Computed values

We ran PBE+U on hexagonal Eu-Pt-Ga compound EuPt4Ga4 (space group P6_3/mmc) and found that its volume is 19 Å³/atom.